First-principles data

ZrTi3Si4 in #8, [100] axis strained uniaxially by -2%
functional: r²SCAN
longest distance from Zr to its first shell of neighbours: 2.860 Å
mean transverse strain: 0.524 %

MgYAu2Cd2 in #164, (0001) biaxial strain, ε = +0.5%
functional: MS-PBEl
volume: 21.3 Å³/atom

Mg2ScPd3 in #123, [110] axis strained uniaxially by +3%
functional: PET-OMAD-S (machine-learned potential)
lowest optical phonon at the zone centre (negative if imaginary): 83.30 cm⁻¹

Sc4P3Se in #221
functional: r²SCAN+SOC
formation energy: -1.79 eV/atom

SrCaPdGa in #38
functional: PET-OMat-S (machine-learned potential)
volume: 28.2 Å³/atom

Ti4CN2 in #119
functional: HSEsol
calculated band gap: 0.00 eV

CaNbP in #129, at the lattice parameters of CaZrP
functional: OFR2
density of states within about 0.2 eV of the Fermi level: 0.901 states/eV per atom

K2AgAuTe2 in #187
functional: HSE
remark: without LO-TO splitting
highest zone-center phonon: 146 cm-1

Bi2Te3-type indium sesquitelluride
functional: r²SCAN+rVV10
lowest optical phonon at the zone centre (negative if imaginary): -37.83 cm⁻¹

Cu2Ga2Te3S in C2
functional: GGA-PBEsol
lattice constant a: 12.87 Å
lattice constant b: 5.816 Å
lattice constant c: 5.803 Å
density: 5.801 g/cm³
mean distance to the nearest neighbour: 2.388 Å
β of the conventional cell: 116.1 °

In2SnTe5 in #1
functional: HISS
remark: doubtful
hole mass (harmonic mean over directions): 0.464 m_e

Mg4HgO5 in #87
functional: mTASK
calculated smallest direct gap: 3.257 eV

Zn3WN4 in #121
functional: HSE
remark: doubtful: it includes the strain energy of another functional's geometry
formation energy: -0.27 eV/atom

Al2ZrO5 in Cmcm, -0.5% biaxial strain in the (001) plane
functional: sX-LDA
calculated smallest direct gap: 6.488 eV

TaMo4 in #166
functional: MACE-MPA-0 (machine-learned potential)
remark: without LO-TO splitting
highest zone-center phonon: 234 cm-1

InGa5PAs5 in #156
functional: HSE
calculated smallest direct gap: 0.907 eV